Compound; Symmetry; Method; Width of hyperbolic range [eV]; Mean interband ε2 from 800 to 2500 nm
CaLaAl₂; Amm2, no. 38; r²SCAN; 0.00; 28
La₂Mg₃Cu₉; C222, no. 21; r²SCAN; 0.00; 47
BaAu₄Ga₄; P4₂/nmc, no. 137; r²SCAN; 0.00; 50
Mg₃PtAu₂Ga₃; P6̄2m, no. 189; r²SCAN; 0.00; 55